Calculated properties

K2Li2SeTe (P4mm), +2.4% uniaxial strain along [110]
functional: PET-OMat-S (machine-learned potential)
E_strained − E_unstrained: 1.788 meV/atom
uniaxial stress (tension positive): 0.857 GPa

alpha-SnSe (Pnma), +0.8% uniaxial strain along [100]
functional: r2SCAN+rVV10
E_strained − E_unstrained: 0.237 meV/atom
uniaxial stress (tension positive): 0.349 GPa

hexagonal Gd2O3 (P-3m1), -2.4% biaxial strain in the (10-10) plane
functional: PET-OMat-S (machine-learned potential)
E_strained − E_unstrained: 5.881 meV/atom
avg. in-plane stress (+ = tension): -2.834 GPa

BSi₂As (I-42d), (001) in-plane biaxial strain of +1.5%
functional: r2SCAN+D3(BJ)
E_strained − E_unstrained: 5.211 meV/atom
avg. in-plane stress (+ = tension): 3.404 GPa

AlB2P2As (Imm2), +1% biaxial strain in the (100) plane, other dimensions held
functional: PBEsol
E_strained − E_unstrained: 2.880 meV/atom
avg. in-plane stress (+ = tension): 3.108 GPa

NbCo₂Zn (Fm-3m), (001) in-plane biaxial strain of -1.2%
functional: HSE06
remark: doubtful
E_strained − E_unstrained: 2.695 meV/atom
avg. in-plane stress (+ = tension): -2.494 GPa

CsKRb₂Li₄Te₄ (I4mm), (001) in-plane biaxial strain of +0.75%
functional: r2SCAN
E_strained − E_unstrained: 0.383 meV/atom
avg. in-plane stress (+ = tension): 0.248 GPa

InAl₃As₄ (P-43m), uniaxially strained by -0.8% along [001]
functional: GFN1-xTB (tight binding)
E_strained − E_unstrained: 0.150 meV/atom
uniaxial stress (tension positive): -0.258 GPa

K₂NaIrH₆ (Fm-3m), (110) in-plane biaxial strain of +1.6%
functional: r2SCAN
E_strained − E_unstrained: 1.454 meV/atom
avg. in-plane stress (+ = tension): 1.095 GPa

MgZn3Se3Te (Amm2), +1.5% biaxial strain in the (001) plane
functional: LDA
E_strained − E_unstrained: 2.299 meV/atom
avg. in-plane stress (+ = tension): 1.004 GPa

Sr₂Sb₂O₇ (Imma), (001) in-plane biaxial strain of -0.8%
functional: PBEsol
E_strained − E_unstrained: 1.668 meV/atom
avg. in-plane stress (+ = tension): -2.481 GPa

Al₄PAs₃ (R3m), (0001) biaxial strain, ε∥ = +2%, ε⊥ = 0
functional: r2SCAN
E_strained − E_unstrained: 10.59 meV/atom
avg. in-plane stress (+ = tension): 3.665 GPa

Ra₂ZrSnO₆ (Fm-3m), (001) in-plane biaxial strain of +2%
functional: r2SCAN
E_strained − E_unstrained: 10.92 meV/atom
avg. in-plane stress (+ = tension): 5.631 GPa

SbNbO₄ (Cmc2₁), (001) in-plane biaxial strain of -1.6%
functional: PBEsol
E_strained − E_unstrained: 4.925 meV/atom
avg. in-plane stress (+ = tension): -3.620 GPa

rhombohedral BaTiO₃, uniaxially strained by +2.25% along [11-20]
functional: r2SCAN
E_strained − E_unstrained: 2.510 meV/atom
uniaxial stress (tension positive): 3.200 GPa

rhombohedral KNbO₃ (R3m), (0001) in-plane biaxial strain of -1%
functional: LAK
E_strained − E_unstrained: 2.764 meV/atom
avg. in-plane stress (+ = tension): -2.853 GPa

MgBe₂SeS₂ (Cc), uniaxially strained by +2.4% along [001]
functional: SG4
E_strained − E_unstrained: 2.890 meV/atom
uniaxial stress (tension positive): 2.252 GPa

BiSeBr (P6₃mc), (0001) in-plane biaxial strain of +0.75%
functional: r2SCAN+D3(BJ)
E_strained − E_unstrained: 0.728 meV/atom
avg. in-plane stress (+ = tension): 0.486 GPa

In₂Ga₃P₂As₃ (Imm2), (001) in-plane biaxial strain of +1%
functional: PET-MAD-S 1.6 (machine-learned potential)
E_strained − E_unstrained: 1.517 meV/atom
avg. in-plane stress (+ = tension): 0.971 GPa

MgHg₂Zn₃Te₆ (P3m1), uniaxially strained by -3.6% along [0001]
functional: r2SCAN
E_strained − E_unstrained: 9.246 meV/atom
uniaxial stress (tension positive): -2.569 GPa

Ba₂YAg₅S₆ (C2/m), (010) biaxial strain, ε∥ = +1%, ε⊥ = 0
functional: r2SCAN
E_strained − E_unstrained: 1.951 meV/atom
avg. in-plane stress (+ = tension): 1.307 GPa

Ca₂Mg₂Au₄AlGa (C222), (010) in-plane biaxial strain of -1.5%
functional: PET-OMat-S (machine-learned potential)
E_strained − E_unstrained: 1.899 meV/atom
avg. in-plane stress (+ = tension): -0.912 GPa

InN (F-43m), (110) in-plane biaxial strain of -4.5%
functional: r2SCAN
E_strained − E_unstrained: 48.84 meV/atom
avg. in-plane stress (+ = tension): -11.00 GPa

YScAl₂N₄ (R3m), (10-10) biaxial strain, ε∥ = -2.4%, ε⊥ = 0
functional: SevenNet-0 (machine-learned potential)
E_strained − E_unstrained: 22.52 meV/atom
avg. in-plane stress (+ = tension): -14.29 GPa